Simulation summary

transition-state theory on optB88-vdW//r2SCAN+rVV10 run on amorphous SiO2 with 4.1 OH per nm², reaction O-H* + Ru(tmm)(CO)3 → O-Ru(CO)3(tmm·H)* (Ru(tmm)(CO)3 = tricarbonyl(trimethylenemethane)ruthenium) at a full inhibitor layer of CF3COOH (bound by CF3COOH + OH* → C2O2F3* + H2O; 3.4 per nm²), 1.45 nm² cell, gas at 10 Pa (remark: not checked against measurements; a higher saddle may lie on the way; from a constrained structure, not a true saddle; one patch of a glass that a learned potential made; the product can fall back, so it assumes a further step that takes 1 s; the slab has a lower form; with estimated vibrations) finished: log10 of the net turnover frequency in s⁻¹ at 150 °C, neglecting competing reactions = -24.1, log10 of the net turnover frequency in s⁻¹ at 250 °C, neglecting competing reactions = -22.2, log10 of the net turnover frequency in s⁻¹ at 350 °C, neglecting competing reactions = -21.0